Calculated properties

compound	space group	system	theory	remark	mean electron mass [electron masses]
K2CuC2O6	Fdd2	at 3 GPa	DFT-PBEsol	doubtful	7.79
Al₇NSb₆	#119	-	DFT-r2SCAN	-	0.30
KCoO₂	#166	-	DFT-PBEsol	-	1.26
β-BiNbO₄	-	+0.5% biaxial strain in the (010) plane	DFT-r2SCAN	-	1.10
normal spinel MgAl₂O₄	-	-1.5% biaxial strain in the (110) plane, other dimensions held	DFT-PBEsol	-	0.38
AgNCO	#11	at 3 GPa	HSE06+D3	-	1.66
Ga₂S₃	#109	+2% uniaxial strain along [001]	DFT-r2SCAN	-	0.30
SrCu₂O₄	#88	-	DFT-PBEsol	doubtful	7.37
SrNa₂SiTe₄	#23	-	DFT-r2SCAN	-	0.39
Mg₃CrN₄	#12	-	DFT-r2SCAN	-	1.21
Al7P6Sb	Cm	at 0.5 GPa	TASK	doubtful	0.32
NaLi2Rh3Se6	R-3	on the lattice of NaLi2Rh3S6	DFT-PBEsol	-	0.47
InSeO₃F	#2	-	DFT-PBEsol	-	0.76
LuNi₂TaO₆	#146	-	DFT-r2SCAN	doubtful	3.67
LuHf2NbO8	I-4m2	-	BLYP	-	1.04
Rb₃K₂LiP₂	#166	-	mBJ	-	0.30